formula & symmetry & system & method & result \\
\hline
ScZrTi2P2 & I4mm & (100) surface, 3.7 Å film & PBEsol+DMFT & maximum PM-phase persistent d-shell moment 0.580 Bohr magnetons; largest instantaneous d-electron local moment 1.740 Bohr magnetons; ratio of the quasiparticle effective mass to the band mass 1.193 \\
MnNi₃Zn₂ & No. 164 & - & PBEsol+DMFT & maximum PM-phase persistent d-shell moment 3.453 Bohr magnetons; largest instantaneous d-electron local moment 3.611 Bohr magnetons \\
AgInSe2 & R-3m & Mn substituting for Ag, 14.3% Mn & PBEsol+DMFT & maximum PM-phase persistent d-shell moment 4.796 Bohr magnetons; largest instantaneous d-electron local moment 4.818 Bohr magnetons \\
8H-carborundum & - & silicon-site palladium (site 1 of 4), 3.12% Pd-doped & PBEsol+DMFT & maximum PM-phase persistent d-shell moment 0.140 Bohr magnetons; largest instantaneous d-electron local moment 0.979 Bohr magnetons \\